{"formula": "AuSr₂Ge₃", "sg": "Fmmm", "case": "Pb dopant on a Ge site (PbGe) (site 2 of 2), on 1 of 12 sublattice sites", "xc": "PET-OMat-S (machine-learned potential)", "substitution energy E_sub [eV]": 0.79}
{"formula": "Mn₂CuCrO₄F₄", "sg": "Immm", "xc": "HSE06 hybrid DFT", "maximum local spin moment [μ_B]": 3.467}
{"formula": "CuFe₂Zr₃(110)", "sg": "P4/mmm", "case": "8.8 Å slab", "xc": "mBEEF", "DOS within ~0.2 eV of EF [states/eV per atom]": 0.791}
{"formula": "In₂Te(0001)", "sg": "P-3m1", "case": "16.6 Å slab", "xc": "WC", "electron work function [eV]": 3.63}
{"formula": "Al2Ga4AsP5", "sg": "P1", "xc": "B1WC", "optical transition energy (median) [eV]": 5.376}
{"formula": "ScBaP", "sg": "P4/nmm", "xc": "PET-MAD-S 1.6 (machine-learned potential)", "lowest zone-center optical phonon frequency (negative if imaginary) [1/cm]": 49.24}
{"formula": "CuPd₇P₂(100)", "sg": "I4/mmm", "case": "5.8 Å slab", "xc": "DFT (PBEsol)", "electron work function [eV]": 4.80}
{"formula": "Cd₃S₂Te", "sg": "Cm", "case": "In dopant on a Cd site (InCd) (next to 3 S and 1 Te), on 1 of 15 sublattice sites", "xc": "r2SCAN meta-GGA", "computed largest Eg near the Fermi energy [eV]": 0.787, "computed HOMO-LUMO gap [eV]": 0.000}
{"formula": "Cu₈Mg₃Sr", "sg": "P3m1", "case": "Mn dopant on a Cu site (MnCu) (next to 6 Cu, 3 Mg and 3 Sr), on 1 of 24 sublattice sites", "xc": "DFT (PBEsol)", "DOS within ~0.4 eV of EF [states/eV per atom]": 0.403, "spin polarisation of the electronic states near the Fermi level [%]": -9.91, "total spin magnetic moment of the cell [μ_B]": 3.885, "maximum local spin moment [μ_B]": 3.570}
{"formula": "ReMo₂NbS₈", "sg": "Pmm2", "case": "neutral Nb on the Mo site (NbMo) (site 1 of 2), simulation box of 24 atoms", "xc": "rVV10", "DOS within ~0.4 eV of EF [states/eV per atom]": 0.343}
{"formula": "Pd3Tl2S2", "sg": "R-3m", "case": "neutral N interstitial, 28-atom cell", "xc": "DFT-LDA", "DOS within ~0.4 eV of EF [states/eV per atom]": 0.496}
{"formula": "Sn₆CuAu₃Ni₂", "sg": "P-31m", "case": "Ag dopant on an Au site (AgAu) (next to 2 Ni and 6 Sn), on 1 of 9 sublattice sites", "xc": "r2SCAN meta-GGA", "lattice parameter along the a axis [Å]": 7.190, "unit-cell edge length c [Å]": 5.331, "average distance from the impurity site to the 8 nearest atoms [Å]": 2.804, "relative change in volume per atom [%]": 0.057}
{"formula": "Zn₇S₃Se₄", "sg": "R3m", "case": "Cl dopant on a Se site (ClSe) (site 2 of 4), on 1 of 12 sublattice sites", "xc": "HSE06 hybrid DFT", "remark": "doubtful: it includes the strain energy of another functional's geometry", "substitution energy E_sub [eV]": 1.78}
{"formula": "Zn₃PtY₂", "sg": "Pmm2", "case": "In dopant on a Zn site (InZn) (next to 2 Pt and 1 Zn), on 1 of 24 sublattice sites", "xc": "DFT (PBEsol)", "DOS within ~0.4 eV of EF [states/eV per atom]": 0.633}
{"formula": "LuYN₂", "sg": "P-3m1", "xc": "SCAN", "remark": "doubtful: it includes the strain energy of another functional's geometry", "ΔEf [eV/atom]": -2.01}
{"formula": "Hf2ZrNbN4", "sg": "P-6m2", "case": "(11-20) surface, 7.7 Å film", "xc": "DFT (PBEsol)", "DOS within ~0.2 eV of EF [states/eV per atom]": 0.544}